[DFT-HSE06] disilicon dinitride oxide (Si₂ON₂) in Cmc2₁, Cd-for-Si substitution (CdSi) (remark: a charge may not be stable; the host's gap may be too narrow): (0/2+) thermodynamic transition level above the valence band edge = 0.89 eV, (0/2+) thermodynamic transition level below the conduction band edge = 5.70 eV
[r2SCAN + transition-state theory with r2SCAN vibrations] cobalt disilicide (CoSi₂) in Fm3̄m, 0.2 at.% excess Co (remark: this method missed its lab check on diffusion in compounds; a lower path may exist): Arrhenius activation energy of the Si net-transport diffusion coefficient (not the tracer one) at 300 °C = 4.02 eV, activation volume ΔV* of the net-transport diffusion coefficient of Si (not the tracer coefficient) = 1.21 atomic volumes